We ran transition-state theory on rev-vdW-DF2//r²SCAN+rVV10 on the reaction O-H* + Si2Cl6 → O-Si(SiCl3)Cl2* + HCl at a full inhibitor layer of (dimethylamino)trimethylsilane (bound by SiMe3(NMe2) + H* → SiC3H9* + C2H7N; 2.8 per nm²), less one molecule per cell, on amorphous SiO2 with 4.1 OH/nm² (supercell area 1.45 nm², p_gas = 10 Pa) (remark: not checked against measurements; one patch of a glass that a learned potential made; the slab has a lower form; with estimated vibrations) and found that its common logarithm of the net per-site reaction rate in s⁻¹ at 250 °C, competition from other reactions ignored is -8.5, its common logarithm of the net per-site reaction rate in s⁻¹ at 400 °C, competition from other reactions ignored is -6.9 and its common logarithm of the net per-site reaction rate in s⁻¹ at 550 °C, competition from other reactions ignored is -5.9.